{"compound": "Cu2CdPbO2Te2", "space_group": "#42", "system": "under 2 GPa pressure", "method": "HSE06", "mean atomic volume [Å3/atom]": 20}